Computed values

* β-Si3N4(0001) with 6.0 NH2 and 6.0 NH per nm², after adsorbing 0.7 HF per nm², 1.50 nm² cell: r²SCAN+rVV10 VBM of the upper half of the slab vs. vacuum -4.64 eV, CBM of the slab's upper half vs. vacuum -0.62 eV
* hydroxylated α-Al2O3(1-102), with 4.1 terminal OH and 4.1 bridging OH per nm², cell area 1.22 nm²: HSE06//r²SCAN+rVV10 VBM of the upper half of the slab vs. vacuum -7.37 eV, CBM of the slab's upper half vs. vacuum -1.17 eV
* Si(100)-p(2×2) + 5.1 HCl/nm², adsorbed on the bare buckled-dimer surface, cell area 1.18 nm²: HSE06//r²SCAN+rVV10 (remark: a rebuilt layer, which a real surface needn't reach; r2SCAN+rVV10 missed its lab check on level shifts) VBM of the upper half of the slab vs. vacuum -6.27 eV, CBM of the slab's upper half vs. vacuum -4.29 eV
* Ge(111), with one Cl on each top Ge atom, after adsorbing 1.6 Cl per nm², 1.25 nm² cell: r²SCAN+rVV10 (remark: a rebuilt layer, which a real surface needn't reach; this method missed its lab check on level shifts) VBM of the upper half of the slab vs. vacuum -6.25 eV, CBM of the slab's upper half vs. vacuum -5.64 eV
* AlN(0001) with 75% of the surface Al atoms terminated by NH2 and 25% by NH3, after adsorption of 2.0 HF/nm², cell area 1.00 nm²: r²SCAN+rVV10 (remark: the polar slab has an unscreened field) VBM of the upper half of the slab vs. vacuum -4.79 eV, CBM of the slab's upper half vs. vacuum -0.75 eV
* initially bare InP(110), after adsorbing 1.4 I per nm², 1.47 nm² cell: r²SCAN+rVV10 (remark: this method missed its lab check on level shifts) VBM of the upper half of the slab vs. vacuum -5.73 eV, CBM of the slab's upper half vs. vacuum -4.27 eV
* initially bare bixbyite Y2O3(111), after replacing 0.5 O per nm² by S, 1.94 nm² cell: HSE06//r²SCAN+rVV10 VBM of the upper half of the slab vs. vacuum -5.80 eV, CBM of the slab's upper half vs. vacuum -2.10 eV
* Br-adsorbed GaAs(110) (θ = 17.7 Br/nm², initially adsorbate-free surface), cell area 1.35 nm²: HSE06//r²SCAN+rVV10 (remark: a lower structure may exist; a rebuilt layer, which a real surface needn't reach; r2SCAN+rVV10 missed its lab check on level shifts) VBM of the upper half of the slab vs. vacuum -6.40 eV, CBM of the slab's upper half vs. vacuum -4.72 eV
* HBr-treated MoO3(010) (alpha phase, bare before treatment, 7.0 molecules adsorbed per nm²), cell area 1.29 nm²: r²SCAN+rVV10 (remark: a rebuilt layer, which a real surface needn't reach; the slab may be too thin) VBM of the upper half of the slab vs. vacuum -7.38 eV, CBM of the slab's upper half vs. vacuum -6.08 eV
* originally adsorbate-free (001) facet of anatase TiO2 after an uptake of 0.8 HBr per nm², cell area 1.28 nm²: r²SCAN+rVV10 (remark: a rebuilt layer, which a real surface needn't reach; the starting surface has a lower form) VBM of the upper half of the slab vs. vacuum -7.54 eV, CBM of the slab's upper half vs. vacuum -4.99 eV
* Br-substituted SrO-terminated tetragonal SrTiO3(001), initially bare, with 0.8 O per nm² each swapped for 2 Br, cell area 1.21 nm²: r²SCAN+rVV10 VBM of the upper half of the slab vs. vacuum -5.74 eV, CBM of the slab's upper half vs. vacuum -3.40 eV
* 4H-SiC(0001) with each top Si singly capped by H, 3.1 H per nm² of which are replaced by Br, cell area 0.98 nm²: r²SCAN+rVV10 (remark: on the hexagonally stacked one of this polytype's two terraces; this method missed its lab check on level shifts) VBM of the upper half of the slab vs. vacuum -6.75 eV, CBM of the slab's upper half vs. vacuum -3.67 eV
* monoclinic WO3 with 2.8 S-for-O substitutions per nm² on its originally clean (001) facet, cell area 1.08 nm²: HSE06//r²SCAN+rVV10 VBM of the upper half of the slab vs. vacuum -7.96 eV, CBM of the slab's upper half vs. vacuum -6.03 eV
* diamond(111), with one H on each top C atom, after adsorbing 9.1 O per nm², cell area 0.88 nm²: HSE06//r²SCAN+rVV10 (remark: r2SCAN+rVV10 missed its lab check on level shifts) VBM of the upper half of the slab vs. vacuum -5.50 eV, CBM of the slab's upper half vs. vacuum -0.55 eV